Compound & Symmetry & System & Theory & Remark & Result \\
\hline
TiWN & I4$_{1}$md & - & rev-vdW-DF2 & - & DOS within ~0.2 eV of E$_{F}$ 0.537 states/eV per atom \\
ZrAgZn$_{2}$ & Fm-3m & - & r²SCAN & - & DOS within ~0.2 eV of E$_{F}$ 0.425 states/eV per atom; average Fermi velocity 5.438 10⁵ m/s \\
CoPt (100) & P4/nmm & film thickness 10.7 Å & HSE06 & doubtful: the cells may be in different spin or electronic states, so their differences needn't come from the stated change & DOS within ~0.2 eV of E$_{F}$ 0.390 states/eV per atom; spin polarization ratio near the Fermi energy -27.09 %; max. atomic spin moment m$_{s}$ 2.337 μ_B \\
WMoIrAg & Pmm2 & (010) surface, 15.7 Å film & v2-sregTM & - & DOS within ~0.2 eV of E$_{F}$ 0.801 states/eV per atom \\
FeCo5Al4 & P4/mmm & - & r²SCAN & - & DOS within ~0.2 eV of E$_{F}$ 0.264 states/eV per atom; spin polarization ratio near the Fermi energy 34.50 %; polycrystalline shear modulus in the Voigt-Reuss-Hill approximation 66.63 GPa; E$_{Hill}$ 175.6 GPa; elastic tensor component C$_{11}$ 254.3 GPa; elastic tensor component C$_{12}$ 81.11 GPa \\
Y$_{3}$C$_{2}$ (11-20) & R-3m & film thickness 3.6 Å & vdW-DF3-opt2 & - & DOS within ~0.2 eV of E$_{F}$ 0.639 states/eV per atom \\
MgHf2In3 & Cmmm & (100) surface, 8.3 Å film & PBEsol & - & DOS within ~0.2 eV of E$_{F}$ 0.661 states/eV per atom \\
BaAg$_{2}$GaGe & - & (100) surface slab, thickness ≈ 9 Å, indices referred to the ordered cell, Zn substituted for the outermost Ag & r²SCAN & doubtful & DOS within ~0.2 eV of E$_{F}$ 0.557 states/eV per atom \\
MgYPdAu (110) & F-43m & film thickness 7.2 Å & rMS-RPBEl & - & DOS within ~0.2 eV of E$_{F}$ 0.618 states/eV per atom \\
ordered TaW$_{0.5}$Mo$_{1.5}$N$_{2}$ (110) & P4mm & film thickness 4.2 Å & r²SCAN & - & DOS within ~0.2 eV of E$_{F}$ 0.809 states/eV per atom \\
Au$_{2}$PdSn & I-4m2 & - & PBEsol & - & DOS within ~0.2 eV of E$_{F}$ 0.456 states/eV per atom; average Fermi velocity 6.873 10⁵ m/s; polycrystalline shear modulus in the Voigt-Reuss-Hill approximation 19.03 GPa; E$_{Hill}$ 54.70 GPa; elastic tensor component C$_{11}$ 159.4 GPa; elastic tensor component C$_{12}$ 139.5 GPa \\
Hf$_{2}$O (001) & Pnnm & film thickness 7.9 Å & r²SCAN & - & DOS within ~0.2 eV of E$_{F}$ 0.636 states/eV per atom \\
SbSe$_{2}$ & P-3m1 & 2D sheet, 1-layer slab & vdW-DF2 & - & DOS within ~0.2 eV of E$_{F}$ 0.840 states/eV per atom \\
MgZrZn$_{2}$ & - & (110) surface slab, around 12 Å in thickness & PBEsol & - & DOS within ~0.2 eV of E$_{F}$ 0.552 states/eV per atom \\
MnSeTe & P3m1 & sheet, 3 layers & HSE06 & - & DOS within ~0.2 eV of E$_{F}$ 0.342 states/eV per atom; spin polarization ratio near the Fermi energy 72.15 %; max. atomic spin moment m$_{s}$ 3.958 μ_B \\
Sc$_{6}$PtSe$_{5}$ (010) & C2/m & film thickness 17.2 Å & EV93 & - & DOS within ~0.2 eV of E$_{F}$ 0.344 states/eV per atom \\
Sr$_{2}$Sb$_{2}$Te (101) & I4/mmm & film thickness 16.6 Å & PBEsol & doubtful & DOS within ~0.2 eV of E$_{F}$ 0.124 states/eV per atom \\
CaF2-type iron disilicide & - & - & LDA & - & DOS within ~0.2 eV of E$_{F}$ 0.840 states/eV per atom; average Fermi velocity 4.289 10⁵ m/s \\
Mg2ScSn3 & Cmmm & (010) surface, 14.3 Å film & r2SCAN+D3(BJ)-ATM & - & DOS within ~0.2 eV of E$_{F}$ 0.394 states/eV per atom \\
Ti$_{2}$Rh$_{3}$Cu (10-10) & P-3m1 & film thickness 7.4 Å & r2SCAN+SOC & - & DOS within ~0.2 eV of E$_{F}$ 0.734 states/eV per atom \\
Nb$_{4}$AuAlC$_{2}$ (11-20) & P-6m2 & film thickness 7.8 Å & BEEF-vdW & - & DOS within ~0.2 eV of E$_{F}$ 0.630 states/eV per atom \\
Cu$_{8}$Si (100) & I4/mmm & film thickness 7.5 Å & HSE12 & - & DOS within ~0.2 eV of E$_{F}$ 0.239 states/eV per atom \\
Mg$_{7}$Zn$_{2}$Al$_{2}$ (010) & C2/m & film thickness 8.2 Å & r²SCAN & doubtful & DOS within ~0.2 eV of E$_{F}$ 0.390 states/eV per atom \\
Hf$_{2}$CuZn$_{6}$ (0001) & P-3m1 & film thickness 11.1 Å & PBEsol & - & DOS within ~0.2 eV of E$_{F}$ 0.871 states/eV per atom \\
YScIr (10-10) & P-62m & film thickness 12.2 Å & vdW-DF-C09 & - & DOS within ~0.2 eV of E$_{F}$ 0.985 states/eV per atom \\
Ca$_{2}$MgRh$_{3}$ (10-10) & P6$_{3}$/mmc & film thickness 9.5 Å & r2SCAN+rVV10 & - & DOS within ~0.2 eV of E$_{F}$ 0.671 states/eV per atom \\
Ti$_{2}$ZnN (10-10) & P6$_{3}$/mmc & film thickness 5.2 Å & HSE06 & - & DOS within ~0.2 eV of E$_{F}$ 0.439 states/eV per atom \\
SrGaN & P4/nmm & - & HSE06 & - & DOS within ~0.2 eV of E$_{F}$ 0.138 states/eV per atom \\
SrYPt$_{2}$P$_{2}$ & P-3m1 & - & WC & - & DOS within ~0.2 eV of E$_{F}$ 0.238 states/eV per atom \\
ordered Nb$_{2}$CSi$_{0.5}$Ge$_{0.5}$ (11-20) & P-6m2 & film thickness 6.4 Å & HISS & doubtful & DOS within ~0.2 eV of E$_{F}$ 0.395 states/eV per atom \\
MoRh$_{4}$Pt$_{4}$ (100) & I4/mmm & film thickness 16.3 Å & r2SCAN+SOC & - & DOS within ~0.2 eV of E$_{F}$ 1.155 states/eV per atom \\
Sc4SbTe3 & I4/mmm & (100) surface, 11.6 Å film & r²SCAN & - & DOS within ~0.2 eV of E$_{F}$ 0.664 states/eV per atom \\